Simulation summary

compound & space group & case & method & remark & result & observed \\
\hline
ordered Na0.5Li2.5Bi & P3m1, no. 156 & constrained to the NaLi5Sb2 lattice & DFT-PBEsol & - & C33 66.39 GPa; C44 13.58 GPa; ν (Hill average) 0.226; longitudinal sound velocity v_l (polycrystalline) 3.553 km/s; transverse sound velocity v_t of the polycrystalline aggregate 2.114 km/s; Debye temperature from elastic constants 252.7 K & - \\
ordered Sn0.25Si0.75 & P3, no. 143 & - & DFT-PBE & doubtful & average electron effective mass 0.29 m_0 & - \\
Mo2SiGe3 & Pm & at 15 GPa & DFT-r2SCAN & - & distance from germanium to the furthest atom in its first coordination sphere 2.997 Å; relative volume variation -6.878 % & - \\
Br2N2NbSc & P-6m2, no. 187 & constrained to the ScNbN2I2 lattice & DFT-PBEsol & - & average nearest-neighbor distance 2.201 Å; average distance from the Br site to its 3 nearest neighbors 2.688 Å & - \\
HfO9Sn2Sr3 & P4/mmm, no. 123 & - & DFT-r2SCAN & doubtful: it includes the strain energy of another functional's geometry & E_form -2.89 eV/atom & - \\
AuRbSe & Cmcm, no. 63 & [001], [010] shear strain component = +4.5% & GW (G0W0@PBE) & - & calculated minimum direct band gap 3.143 eV & - \\
cadmium sulfide & P6_3mc, no. 186 & - & DFT (LDA) & doubtful & direction-averaged optical dielectric constant 6.725; mean long-wavelength refractive index 2.593 & CdS (greenockite, P63mc): refractive index 2.5; CdS (wurtzite, P63mc): electronic permittivity 5.32 (298 K) \\
lanthanum oxyselenide & P-3m1, no. 164 & - & DFT-PBEsol & doubtful & average electron effective mass 0.85 m_0 & - \\